Simulation summary

At the r²SCAN+U level, monoclinic Cr₄NiZnO₈ (No. 8) shows a volume of 10 Å3/atom.
According to DFT-r2SCAN, monoclinic Sn₄Ag₂Sr₃ (No. 12) has an optical dielectric constant (real part, 633 nm) of 9.1 and an imaginary part of the dielectric function at 633 nm of 12.
According to DFT-r2SCAN, tetragonal Ga₃AuSr₂Ge₄ (No. 115) has an electron occupation of the 5d subshell per gold atom of 9.7, a DOS-weighted average of E − EF over occupied Au 5d states of -4.99 eV, an electron occupation of the 4s subshell per gallium atom of 1.2, a DOS-weighted average of E − EF over occupied Ga 4s states of -6.86 eV, an electron occupation of the 4p subshell per gallium atom of 2.2 and a DOS-weighted average of E − EF over occupied Ga 4p states of -4.31 eV.
At the DFT-r2SCAN level, orthorhombic Al₂CaSr₂Ge₂ (No. 71) shows a shear modulus of 31.1 GPa, an elastic modulus of 75.9 GPa, a Poisson's ratio ν of 0.22, a theoretical density of 3.60 g/cm³, a bulk modulus of elasticity of 44.3 GPa and a Ranganathan–Ostoja-Starzewski anisotropy index of 0.36.
At the r²SCAN+U level, monoclinic CrZn₂SbO₆ (No. 11) shows a spin splitting between the valence band edges of 0.93 eV and an energy separation between the spin-up and spin-down conduction band minima of 0.01 eV.
At the DFT-r2SCAN level, tetragonal In₂TaTi₅ (No. 139) shows a magnitude of the In quadrupole coupling constant of 153 MHz and a highest ν_NQR(In) of 25.5 MHz.
According to r²SCAN+rVV10, tetragonal La₄GeBi₂ (No. 122) has a C11 of 108 GPa, a C12 of 35.1 GPa, a C13 of 20.6 GPa, a C33 of 88.1 GPa, a C44 of 21.5 GPa and a C66 of 27.5 GPa.
According to DFT-r2SCAN, orthorhombic AlTa (No. 63) has a λ at the reflectance dip of 480 nm and a reflectivity at the dip wavelength of 47 %.
According to DFT-r2SCAN, ScCuSn2 (Cmcm) has a hyperbolic window width of 0.00 eV and an average interband ε₂ between 800 and 2500 nm of 49.
At the DFT-r2SCAN level, monoclinic AlZnNi₃Ca (No. 10) shows an average Bader volume of Ca of 12.9 Å^3, an average Bader volume of Ni of 16.7 Å^3, an average Bader volume of Zn of 16.6 Å^3 and an average Bader volume of Al of 9.0 Å^3.
According to DFT-r2SCAN, Ba2EuUO6 (P21/c) has a Eu magnetic moment of 6.20 μ_B and a U magnetic moment of 0.58 μ_B.
At the DFT-r2SCAN level, hexagonal Ga₅RhSc₃ (No. 189) shows a nearest-neighbour spacing d(Ga–Ga) of 2.56 Å, a minimum rhodium–gallium bond distance d_min of 2.60 Å and a minimum scandium–rhodium bond distance d_min of 2.75 Å.